Calculated properties

According to HSE06, Hf on Al's site next to S on N's site in wurtzite AlN (space group P63mc) (charge +1, spin 1/2, about Cs symmetry, nucleus: Al with 4 N at 1.86 to 1.90 Å, 3.23 Å from the atom with the most spin, mean of 2 alike) (remark: the isotropic part lacks core polarization) has an a_iso(²⁷Al) of 4.66 MHz and a ²⁷Al anisotropic hyperfine constant b (A∥ = a + 2b) of 0.84 MHz.
At the PBEsol on HSE06 geometries level, the complex formed by carbon at the oxygen position and calcium at the aluminum position in α-Al2O3 (space group #167) (charge -1, spin 1, about C1 symmetry, nucleus: Al with 5 O at 1.87 to 2.03 Å and 1 C at 1.91 Å, 1.91 Å from the atom with the most spin) (remark: the isotropic part lacks core polarization) shows an a_iso(²⁷Al) of -29.5 MHz and a ²⁷Al anisotropic hyperfine constant b (A∥ = a + 2b) of 1.04 MHz.